1. Sc2Pt8As (P4/mmm): BEEF-vdW density of states within about 0.4 eV of the Fermi level 0.426 states/eV per atom
2. tantalum niobium molybdenum phosphide (TaNbMo4P6) (P-6m2, hexagonal), As substituting for P (next to 3 Mo and 3 Ta), 1 in 18: HSE12s density of states within about 0.4 eV of the Fermi level 0.368 states/eV per atom
3. La6IrCo intermetallic (R-3, rhombohedral): r²SCAN density of states within about 0.4 eV of the Fermi level 1.074 states/eV per atom
4. lithium copper silicide (LiCu2Si) (Fm-3m, cubic), Ag substituting for Cu, 1 in 16: HSE06 density of states within about 0.4 eV of the Fermi level 0.185 states/eV per atom
5. Ru2B3 (P63/mmc), In substituting for Ru, 1 in 16: r²SCAN density of states within about 0.4 eV of the Fermi level 0.232 states/eV per atom
6. iron cobalt tin silicide (Fe4Co2SnSi) (P-4m2, tetragonal), Cu substituting for Fe (13-fold site), 1 in 16: r²SCAN density of states within about 0.4 eV of the Fermi level 0.570 states/eV per atom, spin polarisation near the Fermi level -33.69 %, net spin moment of the cell 46.05 μB, largest spin moment on one atom 2.974 μB
7. C15 Co2Nb, Ca substituting for Nb, 1 in 8: r²SCAN density of states within about 0.4 eV of the Fermi level 1.347 states/eV per atom
8. titanium ruthenium germanide (TiRuGe) (Pnma, orthorhombic), neutral Ge on the Ti site, 24-atom cell: SOGGA density of states within about 0.4 eV of the Fermi level 0.537 states/eV per atom
9. Mg3Hf2 intermetallic (R-3m, rhombohedral), neutral interstitial Mg, 35-atom cell: MVS density of states within about 0.4 eV of the Fermi level 0.502 states/eV per atom
10. niobium oxide (Nb4O5) (P4_2/nmc, tetragonal): LDA density of states within about 0.4 eV of the Fermi level 0.326 states/eV per atom
11. VMnIr2 (P4/mmm): r²SCAN+rVV10 (remark: doubtful) density of states within about 0.4 eV of the Fermi level 0.813 states/eV per atom, spin polarisation near the Fermi level -37.13 %, largest spin moment on one atom 3.207 μB
12. CaMg14Hf (P-6m2), Sn substituting for Mg (next to 2 Ca and 10 Mg), 1 in 28: optPBE-vdW density of states within about 0.4 eV of the Fermi level 0.538 states/eV per atom
13. Ta7Ir intermetallic (Pm-3, cubic), neutral Ir on the Ta site (12-fold site), 32-atom cell: PBEsol density of states within about 0.4 eV of the Fermi level 0.757 states/eV per atom
14. V3Mn2Al2 intermetallic (R-3m, rhombohedral), neutral vanadium vacancy defect (4-fold site), 28-atom cell: BLYP (remark: doubtful) density of states within about 0.4 eV of the Fermi level 0.867 states/eV per atom, spin polarisation near the Fermi level -18.90 %, net spin moment of the cell 7.465 μB, largest spin moment on one atom 2.378 μB
15. La3GeSe2 (C2/m, monoclinic), Si substituting for Ge, 1 in 5: HSE12s density of states within about 0.4 eV of the Fermi level 0.290 states/eV per atom
16. AuZn5 (P-62m), Al substituting for Zn (next to 3 Au and 9 Zn), 20% Al: rMS-RPBEl density of states within about 0.4 eV of the Fermi level 0.178 states/eV per atom